Simulation summary

Task: estimate the BLYP result for a (11-20)-oriented surface of ScInO3 in R3c (slab thickness = 10.8 Å) (remark: doubtful: it includes the strain energy of another functional's geometry).
Answer: surface energy γ 1.16 J/m²

Q: What does PBE give for a (010)-oriented surface of Sc2AlIn3N6 in C2/m (slab thickness = 14.3 Å)?
A: The electron affinity (EA) is 3.06 eV.

Task: estimate the PBEsol result for a neutral N monovacancy (V(N)) (next to 2 Al, 1 Ga and 3 Y) in Y3In2Al2GaN8 in Cm (32-atom supercell, elemental reference states).
Answer: ΔEf 3.19 eV

Q: What does PBEsol give for the (110) surface of Mo2Pt3Pd in Pmm2 (9.0 Å film)?
A: The density of states within about 0.2 eV of the Fermi energy is 0.696 states/eV per atom.

Q: What does PBEsol give for a Si-for-Al substitution (Si(Al)) (site 2 of 2) in ScGaAl2O6 in R3 (site fraction 1/8) (remark: doubtful)?
A: The net spin magnetisation per cell is 0.481 Bohr magnetons and the highest spin magnetic moment among all atomic sites is 0.104 Bohr magnetons.

Task: estimate the MACE-MPA-0+D3(BJ) (machine-learned potential) result for K2H4PN in Pm.
Answer: maximum phonon frequency at Γ (simulation cell) 3316 cm-1

Task: estimate the LDA result for the (11-20) surface of MgZnSe2 in R3m (4.0 Å film).
Answer: calculated min. direct gap 2.664 eV

Q: What does PBE give for In substituting for Mg in MgZnGe2O6 in R3 (1 in 4)?
A: The cell length a is 5.080 Å, the lattice constant c is 14.21 Å, the mean dopant–neighbour distance over the 6 closest atoms is 2.209 Å and the per-atom volume change ΔV/V0 is 3.574 %.

Task: estimate the PBEsol result for a (001)-oriented surface of Ti2NbN3 in I4/mmm (slab thickness = 6.4 Å).
Answer: average nearest-neighbor distance 2.075 Å, slab thickness d between the centres of the outermost atoms 4.471 Å and minimum distance between any two atoms 2.004 Å

Task: estimate the LDA result for the (11-20) surface of MnFePt in P3m1 (3.9 Å film) (remark: doubtful).
Answer: WF 5.22 eV

Task: estimate the PET-OMAD-S (machine-learned potential) result for MoRuAl4 in Cmmm.
Answer: min. optical phonon freq. at Γ (imag. as negative) 60.17 cm-1

Task: estimate the WC result for a (001) slab of LaTe (~10 Å thick).
Answer: WF 2.75 eV

Task: estimate the PBEsol result for Mg2ZnCd3SSe5 in P3m1.
Answer: CBM effective mass 0.11 m0

Task: estimate the PBEsol+D3(BJ) result for a (111)-oriented surface of alpha-Sn in Fd-3m (slab thickness 11.5 Å, H-passivated) (remark: doubtful: it includes the strain energy of another functional's geometry).
Answer: surface energy referenced to the bulk and molecular H2 0.513 J/m²

Task: estimate the PBE result for a (110)-oriented surface of beta1-NiZn (slab thickness = 5.8 Å).
Answer: surface energy γ 1.58 J/m²

Task: estimate the WC result for ZnHfO3 in R3c.
Answer: cell volume per atom 11.5 Å3/atom

Task: estimate the PBEsol result for Ti substituting for Lu in Lu2CoAl8 in Cmmm (1 in 6).
Answer: substitution energy E_sub 0.30 eV

Task: estimate the SevenNet-0 (machine-learned potential) result for Nb3N5 in Cmcm.
Answer: cell volume per atom 13.3 Å3/atom

Task: estimate the PBE result for a (001)-oriented surface of NiH in Fm-3m (slab thickness = 5.6 Å).
Answer: surface energy γ 1.26 J/m²

Task: estimate the PBEsol result for a neutral Mn monovacancy (V(Mn)) in MnNiF4 in Cmmm (24-atom supercell, elemental reference states) (remark: doubtful).
Answer: ΔEf 2.60 eV

Q: What does PBEsol give for Rb2KAsCl5F in I4mm?
A: The enthalpy of formation is -1.68 eV/atom.

Task: estimate the revPBE result for a (11-20)-oriented surface of LiInAsCl in R3m (slab thickness = 8.4 Å).
Answer: surface energy γ 0.33 J/m²

Task: estimate the LDA result for a sheet of In4Ga4SeS3Te4 (remark: doubtful).
Answer: VBM depth below vacuum 5.59 eV

Task: estimate the PBE result for ordered GaP0.4As0.6 in R3m.
Answer: enthalpy of formation -0.37 eV/atom